DFT results

DFT-PBEsol gives the band of the O-H stretch of hydrogen-bonded OH bonded to Si (the lower in wavenumber of 2 such; one mode per cell) at the reacting site before the step Ta-O-H* + HfCl4 → Ta-O-HfCl3* + HCl (earlier: TaCl5 binds at O-H and loses Cl as HCl, then H2O replaces the grafted group's Cl with OH, releasing HCl (four times)) on (101) surface of α-cristobalite SiO2 with 4.9 Q³ silanols/nm² (1.6 nm² cell) (remark: not checked against measurements; rough, from few k-points) an IIR per cell (in-plane, x + y) of 3300 km/mol.